Simulation summary

Compound  Symmetry  Case  Functional  Result
BaPd5  P6/mmm  (21-30) surface  r2SCAN meta-GGA  WF 3.60 eV
CdSc$_7$In$_8$Te$_{16}$  C2/m, monoclinic  -  r2SCAN+rVV10  modulus of rigidity 24 GPa; E 59 GPa
YScCu$_4$(331) slab  F-43m, cubic  -  r2SCAN meta-GGA  E$_{surf}$ 1.37 J/m^2
Ti$_3$ZnO  Cmcm, orthorhombic  -  r2SCAN meta-GGA  V/N 13.4 Å^3/atom